{"compound": "diamond cubic Si", "space_group": "Fd-3m, cubic", "system": "Ge substitutional complexed with N at an interstitial site, charge 0, spin 1/2, about Cs symmetry, nucleus: N with 3 Si at 1.73 to 1.77 Å, part of the defect, 1.73 Å from the atom with the most spin", "method": "HSE06", "quadrupolar coupling constant CQ for nitrogen-14 [MHz]": -2.50, "ηQ": 0.71, "site spin magnetisation (Voronoi-cell integration) [electrons]": 0.021, "l = 0 projected spin population in the atom's PAW sphere [electrons]": 0.002, "l = 1 component of the spin population in the atom's PAW sphere [electrons]": 0.009}
{"compound": "bare Cu(111)", "system": "N atom (in C6H6N; bonded to H and C, and to 2 Cu of the surface) of the adsorbed product of the step aniline → NHPh* + H* (aniline dissociates at a bond to H), coverage 1.14 per nm²", "method": "PBEsol ΔSCF on r²SCAN+rVV10 geometries", "remark": "not checked against measurements; the product may have lower forms", "core-level N 1s binding-energy shift (relative to N bonded to 2 H and C in gaseous aniline, after adding the adsorbate-free surface's work function) [eV]": -2.40}
{"compound": "gas-phase dissociative electron attachment e⁻ + AsEt → As + C2H5⁻", "method": "ωB97M-V//ωB97X-D3(BJ)", "remark": "not checked against measurements", "thermochemical threshold Eth(0 K) [eV]": 2.50}
{"compound": "biaxially strained H-covered Si(001)-(2×1), ε = +3.0%", "system": "neutral Sb atom on Si's site, surface cell area 2.51 nm²", "method": "HSE06-D3(BJ)//r²SCAN+rVV10", "remark": "r2SCAN+rVV10 missed its lab check; its electronic state is in doubt", "ΔE(9→top), negative when favorable [eV]": 0.36, "ΔE(9→2), negative when favorable [eV]": -0.05, "E(layer 3, between dimer rows) − E(layer 9) [eV]": -0.10, "E_seg, 9th → 3rd layer, under a dimer row (negative if favorable) [eV]": 0.10, "E(layer 4, between dimer rows) − E(layer 9) [eV]": -0.09, "ΔE_seg (L9 → L4, sub-dimer-row site), <0 favourable [eV]": 0.09}
{"compound": "amorphous MoO3 with 4.1 × 10¹⁴ OH/cm² (model of Mo native oxide)", "system": "tetrakis(dimethylamido)hafnium adsorbed on a full inhibitor layer of ethanol (bound by EtOH + OH* → C2H5O* + H2O; 3.4 per nm²), less one molecule per cell,, 1.46 nm² surface unit cell", "method": "transition-state theory on rev-vdW-DF2//r²SCAN+rVV10", "remark": "not checked against measurements; a structure isn't fully relaxed; its electronic state is in doubt; one patch of a glass that a learned potential made; with estimated vibrations", "Ea(molecular desorption, 250 °C) in the Arrhenius rate law [eV]": 1.66, "log10 of the first-order rate constant for molecular desorption in s⁻¹ at 150 °C": 0.6, "log10 of the first-order rate constant for molecular desorption in s⁻¹ at 250 °C": 4.4, "log10 of the first-order rate constant for molecular desorption in s⁻¹ at 350 °C": 7.0}
{"compound": "octafluorocyclobutane adsorbed on β-Si3N4(0001) with 6.0 OH and 6.0 NH per nm²", "system": "molecular adsorption, coverage 0.67 nm⁻²", "method": "r²SCAN+rVV10", "remark": "the surface is metastable, as it has a lower form", "Bader charge on the adsorbate (net, positive for electron loss) [e]": -0.03, "E_vac(after adsorption) − E_vac(before adsorption) [eV]": -0.13}
{"compound": "wurtzite GaN with Sc on 45.8% of the cation sites", "system": "stress-free, one quasi-random Ga26Sc22N48 cell", "method": "r²SCAN+rVV10", "remark": "not checked against measurements", "electromechanical coupling factor kt² [%]": 18.0}
{"compound": "low-density a-InGaZnO4 (ρ = 4.75 g/cm³)", "system": "Ga atom (bonded to 4 O; 3.92 Å from the defect) at an O vacancy holding one H (charge -1; as H on metal; the missing O was bonded to 1 Ga and 3 Zn; nearest metals Ga at 1.7 Å, Zn at 1.8 Å, Zn at 2.1 Å, Ga at 3.7 Å and In at 3.7 Å)", "method": "HSE06 on r²SCAN geometries", "remark": "such values missed their lab check; a learned potential made the glass; it may ionize in a larger cell; metals trap two of the electrons, and in HSE06 such forms are almost never as stable as charge +1", "⁷¹Ga QCC (C_Q) [MHz]": 14.7}